Simulation summary

A neutral native copper interstitial in potassium copper sulfide (KCuS) (space group P6_3/mmc, no. 194) (24-atom host supercell) was studied in HSE06 (remark: doubtful), where its calculated largest E_g near the Fermi energy equals 0.771 eV. stibnite diantimony trisulfide (space group Pnma, no. 62) was studied in TASK, where its calculated largest E_g near the Fermi energy equals 1.978 eV and its calculated occupied-unoccupied gap equals 1.978 eV. Experiment gives it a band gap of 1.7 eV (orthorhombic, 300 K). Within r²SCAN, a neutral rhodium vacancy in silver rhodium tin sulfide (AgRhSnS4) (space group Imma, no. 74) (28-atom supercell, referenced to the pure elements) is found to have a formation enthalpy of 4.67 eV. The (110) surface of copper tin antimonide (CuSnSb) (space group F-43m, no. 216) (slab thickness = 11.4 Å) was studied in r2SCAN+SOC, where its γ_surf equals 0.43 J/m^2. Within HSE06, Sr6TiMnSn2O14 (space group Amm2, no. 38) (remark: doubtful: it includes the strain energy of another functional's geometry) is found to have a formation enthalpy of -2.56 eV/atom. The (101) surface of La2Hf2O5Se2 (space group I4/mmm) (8.0 Å film) was studied in HSE06, where its average distance from each atom to its closest neighbor equals 2.252 Å, its slab thickness between the outermost nuclei equals 7.015 Å and its shortest interatomic distance equals 1.939 Å. intermetallic TaMo3Rh2Co2 (space group Fmm2, no. 42) was studied in LDA (remark: doubtful: it includes the strain energy of another functional's geometry), where its enthalpy of mixing ΔH_mix from the Pmmm end members Mo2RhCo and Ta2RhCo equals -8.127 meV per atom. Within r²SCAN, the (010) surface of cobalt tin germanide (Co2SnGe) (space group P2_1/c, no. 14) (slab thickness = 9.4 Å) is found to have a work function φ of 4.42 eV.